Simulation summary

Q: What does ωB97X-D3(BJ) give for gaseous W(CO)3(NH3)⁻ (doublet, anion of: amminetricarbonyltungsten)?
A: The length of the shortest bond between central W and ligand C is 1.910 angstrom, the longest W–C distance from the central atom to a ligand is 1.946 angstrom, the d(W–N) is 2.318 angstrom, the smallest C–W–C bond angle is 83 degrees, the maximum C-W-C angle is 87 degrees and the smallest carbon–tungsten–nitrogen angle is 99 degrees.

Q: What does ωB97X-D3(BJ) give for gaseous Te(tBu)F⁻ (doublet, anion of: (tert-butyl)fluorotellurium)?
A: The distance between the central Te atom and a coordinating C atom is 2.166 angstrom, the d(Te–F) is 2.329 angstrom and the angle subtended at Te by C and F is 81 degrees.

Q: What does rev-vdW-DF2 on r2SCAN+rVV10 geometries give for the reaction Nb-O + H2O → Nb-OH + H-O of one molecule with one Nb-O bond in amorphous-phase Nb2O5 (at one Nb–O–Nb bridge of 110° chosen for a low-energy transition state and product, scissile bond 1.86 Å, 5 O around the attacked Nb, 2 Nb around the leaving O) (remark: barely checked against measurements; a learned potential made the glass; other bonds change too; probably about 0.2 eV too low, to judge by coupled cluster on molecules; the search is unsure in glasses with a metal; the attacked bond doesn't fully break)?
A: The activation energy Ea from the lowest-energy pre-reaction state at the bond is 0.67 eV.

Q: What does PBEsol ΔSCF on HSE06 geometries give for a Si atom (bonded to 1 H at 1.49 Å, 1 O at 1.63 Å and 2 Si at 2.29 to 2.32 Å; bonded to the added H; 2.3 Å into the Si from the interface) at an O vacancy with added H (charge 0; spin moment 1 μB; 1.1 Å into the Si from the interface) in a stack of SiO2 on Si(001) (model 2) (remark: atoms' shifts narrowly missed their lab check; one small model of the interface; the passivant doesn't stay bonded at the defect; the frozen core made Si's shifts 12% too large in test molecules)?
A: The initial-state component of the Si 2p binding-energy shift, referenced to the average peak position inside the pristine silicon is 0.03 eV and the total minus initial-state Si 2p binding energy shift, both relative to the interior average of the defect-free Si is 0.56 eV.

Task: estimate the transition-state theory on optB88-vdW//r2SCAN+rVV10 result for the reaction [C4H7O2]* + MoCl5 → Cl* + [C4H7O2]MoCl4 at a full inhibitor layer of butanoic acid (bound by nPrCOOH + OH* → C4H7O2* + H2O; 3.4 per nm²) on amorphous SiO2 surface bearing 4.1 OH groups per nm² (1.45 nm² periodic slab, gas held at 10 Pa) (remark: not checked against measurements; an unconfirmed saddle; one patch of a glass that a learned potential made; the slab has a lower form; with estimated vibrations).
Answer: Arrhenius activation energy of the reaction from the adsorbed state at 400 °C 1.91 eV, log10 of the forward rate constant from the adsorbed state (s⁻¹) at 400 °C -1.1, common logarithm of the rate coefficient for the reverse process (per second) at 400 °C 0.7 and log10 of the reaction probability per impingement at T = 400 °C -8.4

Task: estimate the HSE06-D3(BJ)//r2SCAN+rVV10 result for the reaction Hf* + 4 F* + 3 HCl(g) → Hf vacancy + HfFCl3(g) + 3 HF(g) at a top Hf atom (originally bonded to 5 F and 1 O) on amorphous HfO2 film surface carrying 6.7 fluorine atoms per nm² (1.19 nm² supercell) (remark: r2SCAN+rVV10 missed its lab check on which materials etch; one patch of a glass that a learned potential made; the surface is metastable, as it has a lower form).
Answer: net reaction energy per atom removed 4.35 eV

Task: estimate the ωB97X-D3(BJ) result for the reactant complex of the gas-phase reaction Mo(MeCp)(CO)2(NO) + SiH(NH2)3 → MoH(CO)2(NO) + Si(NH2)3(cyclo[C(CH3)CHCHCHCH]) (singlet; second reactant: a molecular model of a hydride on nitride; surface modeled: silicon nitride).
Answer: d(Si–C) for the bond formed by the reaction 4.95 angstrom and MBO(Si–C) for the bond formed during the reaction 0.00

Task: estimate the rev-vdW-DF2 on r2SCAN+rVV10 geometries result for the reaction Si-Si + H2O → Si-OH + H-Si of one molecule with one Si-Si bond in amorphous SiC:H with a hydrogen content of 42 at.% (simulation cell Si40C44H60) (attack on one representative Si center with 1 H, 1 C and 2 Si neighbors, breaking its 2.4 Å bond to Si with 3 C and 1 Si neighbors at 89°, 111° and 119° to that bond) (remark: barely checked against measurements; the glass is a bond-switching model; probably about 0.2 eV too low, to judge by coupled cluster on molecules).
Answer: ETS (vs. free gas + empty glass) 2.78 eV and activation energy Ea from the lowest-energy pre-reaction state at the bond 3.21 eV

Task: estimate the RPBE result for a N interstitial defect in Mo (space group Im-3m, cubic) (remark: not checked against measurements).
Answer: formation energy above that of the most favorable N site 0.00 eV

Q: What does r2SCAN with HSE06 band edges give for a F interstitial defect in α-Ga2O3 (under the most favourable growth conditions for the dopant, Δμ_F = -2.7 eV relative to the elemental phase) (remark: a lower state may be missing; not checked against measurements)?
A: The formation energy at the VBM for charge state +3 is 0.02 eV, the formation energy at the VBM for charge state +1 is 1.82 eV, the formation energy at the VBM for charge state -1 is 6.53 eV and the formation energy for EF in the middle of the band gap is 4.14 eV.

Q: What does ωB97M-V without VV10//ωB97X-D3(BJ) give for gaseous WO2Et2 (name: diethyldioxotungsten)?
A: The permanent electric dipole moment is 4.39 D.

Task: estimate the optB88-vdW//r2SCAN+rVV10 result for the reaction O-H* + MoCl5 → O-MoCl4* + HCl at a full inhibitor layer of dichlorodimethylsilane (bound by SiMe2Cl2 + H* → SiC2H6Cl* + HCl; 3.6 per nm²) on amorphous Al2O3 with 7.2 OH per nm² (1.11 nm² cell) (remark: not checked against measurements; from a constrained structure, not a true saddle; one patch of a glass that a learned potential made; the slab has a lower form).
Answer: ΔE‡ relative to the separated reactants 4.09 eV, surface reaction barrier starting from the adsorbed state 4.75 eV and increase in TS energy caused by the inhibitor, relative to the uninhibited surface, each at its best site 5.32 eV

Q: What does LAK + Boltzmann transport with a constant mean free path give for ScNi4Sn (space group F-43m, cubic) (r2SCAN-relaxed structure) (remark: not checked against measurements)?
A: The relative resistivity change in a transverse magnetic field (orbital effect, averaged over three axes, B times mean free path of 100 T nm) is 2.0 %, the relative resistivity change in a transverse magnetic field (orbital effect, averaged over three axes, B times mean free path of 1000 T nm) is 43 %, the orbital magnetoresistance with field parallel to current (average of three axes, B times mean free path = 100 T nm) is 0.98 % and the orbital magnetoresistance with field parallel to current (average of three axes, B times mean free path = 1000 T nm) is 16 %.

Task: estimate the r2SCAN+rVV10 result for wurtzite ZnO with lanthanum substituted on 8.33% of cation sites and a compensating cation-vacancy concentration of 4.17% of cation sites (stress-free, Zn42La4O48 SQS supercell, one configuration, monodomain) (remark: this method missed its lab check).
Answer: piezoelectric coefficient d33 13.0 pm/V, piezoelectric coefficient d31 -6.1 pm/V, piezoelectric coefficient d15 -9.5 pm/V and thin-film piezoelectric coefficient d33,f along c, substrate-clamped 6.90 pm/V

Q: What does rev-vdW-DF2 give for an adlayer of EtCp on Ni(111) (1.32 nm² cell)?
A: The surface work function at 0.8 adsorbates/nm² is 4.50 eV, the Δq_Bader per adsorbate (mean, negative for electron gain) at 0.8 nm⁻² is -0.26 e, the surface work function at 1.5 adsorbates/nm² is 3.95 eV, the Δq_Bader per adsorbate (mean, negative for electron gain) at 1.5 nm⁻² is -0.35 e, the surface work function at 2.3 adsorbates/nm² is 3.64 eV and the Δq_Bader per adsorbate (mean, negative for electron gain) at 2.3 nm⁻² is -0.40 e.

Q: What does harmonic transition-state theory on RPBE//rev-vdW-DF2 give for the elementary step CH2C(CH)CH2O* + O* → CH2C(C)CH2O* + OH* on Ru(10-15)?
A: The log10(kf/s⁻¹) at 200 °C, per site at unit coverages is 0.4, the log10(kf/s⁻¹) at 300 °C, per site at unit coverages is 2.6, the log10(kf/s⁻¹) at 400 °C, per site at unit coverages is 4.2 and the log10 of the backward rate constant in site⁻¹ s⁻¹ at 300 °C and unit coverages is -2.3.

Q: What does PBEsol ΔSCF on HSE06 geometries give for a Si atom (bonded to 3 O at 1.62 to 1.63 Å and 1 Si at 2.55 Å; 1.3 Å from the defect's centre; 5.3 Å into the amorphous SiO2 from the interface) at an O vacancy (charge 0; 5.5 Å into the amorphous SiO2 from the interface) in a stack of SiO2 on Si0.75Ge0.25(110) strained to Si (remark: atoms' shifts narrowly missed their lab check; one small model of the interface; a final state kept from drawing electrons into an empty level; the frozen core made Si's shifts 12% too large in test molecules; includes this model's interface dipole)?
A: The ΔEB(Si 2p) with respect to the mean EB inside the Si0.75Ge0.25 without the defect is 3.28 eV, the initial-state component of the Si 2p binding-energy shift, referenced to the average peak position inside the pristine Si0.75Ge0.25 is 1.44 eV and the screening contribution to the Si 2p core-level shift, referenced to the average inside the Si0.75Ge0.25 without the defect is 1.84 eV.

Task: estimate the r2SCAN with semicore states result for a Zn atom (bonded to 5 O at 1.96 to 2.19 Å) in amorphous In-Ga-Zn oxide (In:Ga:Zn = 1:2:1) (defect-free, quenched sample 2) (remark: such values missed their lab check; a learned potential made the glass).
Answer: ⁶⁷Zn C_Q -23.7 MHz

Task: estimate the HISS result for missing oxygen atom in amorphous Ga-Zn oxide with an Ga-to-Zn atomic ratio of 1:1 (remark: a learned potential made the glass; leaves out levels buried in the valence band).
Answer: σ of the occupied KS defect level over sites, charge 0 0.40 eV

Task: estimate the r2SCAN result for a Ga atom (bonded to 5 O; 3.39 Å from the defect) at an O vacancy holding two H (charge 0; as two H on metals; the missing O was bonded to 1 In, 1 Ga and 1 Zn; nearest metals Ga at 1.9 Å, Zn at 2.3 Å, In at 2.5 Å, Ga at 2.8 Å and Ga at 3.1 Å) in amorphous InGaZnO4 (remark: not checked against measurements; a learned potential made the glass; includes a lasting rearrangement of the glass; with the core hole its sign may differ).
Answer: Ga 1s XPS binding energy shift (initial-state approximation) referenced to the mean of all Ga sites in the defect-free film -0.22 eV and initial-state Ga 1s core-level binding energy shift relative to the same atom in the defect-free structure -0.14 eV

Task: estimate the optB88-vdW//rev-vdW-DF2 result for the reaction CH2NH* → CH2* + NH* on Al-terminated Al3Ti(110) (remark: the same calculation in rev-vdW-DF2 missed its lab check).
Answer: activation energy (Ea) relative to the adsorbed reactant state 1.00 eV and ETS − E(gas-phase reactant) -0.64 eV

Q: What does HSE06 ΔSCF on r2SCAN geometries give for a Ga atom (with a share of the trapped electrons; neighbours O at 1.91, 1.92 and 1.96 Å; nearest metal Zn at 2.49 Å; 1.54 Å from the defect) at an O vacancy holding one H (charge -1; as H on metal; the missing O was bonded to 1 Ga and 2 Zn; nearest metals Ga at 1.5 Å, Zn at 1.7 Å, Zn at 1.8 Å, Zn at 2.7 Å and Ga at 3.3 Å) in amorphous In-Ga-Zn oxide (In:Ga:Zn = 1:3:6) (remark: not checked against measurements; a learned potential made the glass; metals trap two of the electrons, and in HSE06 such forms are almost never as stable as charge +1; without the cell's charged background, about 0.2 eV higher per unit of positive charge)?
A: The ΔBE(Ga 2p) relative to the Ga mean in the defect-free film is -0.52 eV.

Task: estimate the r2SCAN result for a Si dangling bond (backed by two Ge and one O) with added O near the interface of HfO2/SiO2 on Si0.75Ge0.25(001) strained to Si (0.4 Å into the Si0.75Ge0.25 from interface 4, the lower (001) face of Si0.75Ge0.25 against SiO2) (remark: one site in one model; one charge is only metastable; a lower structure may be missing; the passivant also bonds to other atoms; includes a wider rearrangement of the stack; the same calculation in HSE06 missed its lab check).
Answer: 0/-1 trap level above the Si0.75Ge0.25 valence band edge -0.41 eV

Task: estimate the HSE06 on r2SCAN geometries result for a Zn atom (bonded to 3 O; to 4 O without the defect; 2.52 Å from the defect) at interstitial H (charge -1; as a hydroxyl; nearest metals Zn at 2.5 Å, Zn at 2.5 Å, Zn at 2.6 Å, In at 2.6 Å and In at 2.6 Å) in amorphous ternary oxide containing indium and zinc in a mole ratio of 1 to 1 (remark: such values missed their lab check; a learned potential made the glass; metals trap two of the electrons, and in HSE06 such forms are almost never as stable as charge +1).
Answer: ⁶⁷Zn C_Q 46.8 MHz

Q: What does B3LYP-D4/C-PCM give for the first intermediate in the aqueous cleavage of the Si-H bond of Si(GeH3)3-H (a cluster model of SiGe) by OH⁻ (3 further explicit waters, etchant at 1 mol/L, associative path; at this point: adduct)?
A: The interatomic distance r(Si-H) for the bond to the departing group is 1.492 angstrom, the Si–O distance to the incoming group is 1.822 angstrom and the angle between the newly bound group and the leaving group at the reaction center is 94 degrees.

Task: estimate the HSE06 on r2SCAN geometries result for an In atom (bonded to 5 O; 2.83 Å from the defect) at an O vacancy (charge +2; the missing O was bonded to 4 In; nearest metals In at 2.5 Å, In at 2.6 Å, In at 2.6 Å, In at 2.8 Å and In at 3.3 Å) in amorphous In2O3 (remark: such values missed their lab check, which had only other elements; a learned potential made the glass).
Answer: C_Q (e²qQ/h) of ¹¹⁵In -256 MHz

Task: estimate the r2SCAN+rVV10//rev-vdW-DF2 result for the reaction Al(N(CH3)2)F* → Al(N(CH3)2)* + F* on Al/Ni-terminated NiAl(110) (remark: this method puts whole depositions too far uphill).
Answer: ΔE_rxn (species adsorbed separately) 1.24 eV

Task: estimate the r2SCAN+rVV10 result for initially bare Ge(100), with buckled dimers (p(2×2)), after adsorbing 1.6 Br per nm² (1.28 nm² cell).
Answer: initial mean Bader charge of surface Ge later bonded to 1 added Br 0.07 e, mean net atomic charge (Bader) after modification, surface Ge with 1 added Br neighbors 0.38 e, pre-modification average Ge–Ge back-bond distance (bonds that remain unbroken) at surface Ge sites that bind 1 added Br 2.500 angstrom and average backbond length to Ge after the modification for surface Ge bound to 1 of the added Br (intact backbonds only) 2.483 angstrom

Q: What does B2GP-PLYP-D3(BJ)//ωB97X-D3(BJ) give for the gas-phase dissociative electron attachment e⁻ + HfMe(NMe2)2 → HfMe(NMe2) + NMe2⁻ (remark: not checked against measurements; the spin-orbit correction may lower a closed shell slightly too much)?
A: The thermodynamic threshold (T = 0 K) is 3.45 eV.

Task: estimate the r2SCAN-D4//ωB97X-D3(BJ) result for the gas-phase dissociative electron attachment e⁻ + SiMe3(NC4H8) → SiMe3 + NC4H8⁻ (ligand: pyrrolidino) (remark: not checked against measurements).
Answer: thermodynamic threshold (T = 0 K) 3.22 eV

Q: What does r2SCAN+rVV10 give for an MFM capacitor at V = 0 (film: Pca21 ZrO2 (111), both electrodes: MoN (0001) with N termination) (6 cation planes thick, NiAs-type MoN strained to fit the film, abrupt single-domain model, polarization counted from cubic fluorite, at the interface that the polarization points away from) (remark: not checked against measurements; an electrode reconstructed; the film became distorted at an interface)?
A: The areal density of Zr(film)–Mo(electrode) contacts is 6.6 per nm², the shortest distance from a film zirconium atom to an electrode molybdenum atom is 3.62 angstrom and the average Zr(film)–Mo(electrode) contact distance is 3.78 angstrom.

Q: What does r2SCAN on r2SCAN+rVV10 geometries give for an O atom (bonded to C; 4.1 Å above the adsorbate-free surface's top heavy atom) of intact adsorbed W(CO)6 on unpassivated silicon (100) in the p(2×2) tilted-dimer structure (adsorbate coverage of 0.85 per nm²) (remark: at best metastable, as a reacted form is lower)?
A: The initial-state Bader charge of O (no core hole) is -1.12 e.